crystal & system & method & remark & result \\
\hline
low-density non-crystalline InGaZnO$_{4}$ (mass density 4.75 g/cm³) & O atom (bonded to 1 In and 2 Ga; 1.83 Å from the defect) at an O vacancy (charge +2; the missing O was bonded to 2 In and 1 Ga; nearest metals Ga at 1.7 Å, In at 2.5 Å, In at 2.7 Å, Zn at 3.1 Å and In at 3.4 Å) & HSE06 on r2SCAN geometries & such values missed their lab check; a learned potential made the glass & ¹⁷O C_Q 5.98 MHz \\
non-crystalline In–Ga–Zn oxide with [In]:[Ga]:[Zn] = 2:1:2 & In atom (bonded to 6 O; 3.54 Å from the defect) at an O vacancy holding two H (charge 0; as two H on metals; the missing O was bonded to 2 In, 1 Ga and 1 Zn; nearest metals Zn at 1.9 Å, In at 2.2 Å, Ga at 2.3 Å, In at 2.6 Å and Zn at 3.1 Å) & DFT-r2SCAN & not checked against measurements; a learned potential made the glass; includes a lasting rearrangement of the glass; with the core hole its sign may differ & ΔE$_{B}$(In 1s, initial state) with respect to the pristine-film In average -0.27 eV; In 1s BE shift (initial state only, same atom, defective minus pristine) -0.15 eV \\